Computed values

Formula  Space group  Theory  Opposite-spin valence band edge below the VBM [eV]  Spin splitting between the conduction band edges [eV]
Eu3AuO6  P-1  DFT (r2SCAN)  0.68  1.65
GdInF6  Fm-3m, cubic  DFT (r2SCAN)  0.63  0.12
NiRhF6  R-3, rhombohedral  r2SCAN+U  0.16  2.01
CrAsS  P213, cubic  DFT (r2SCAN)  0.01  0.24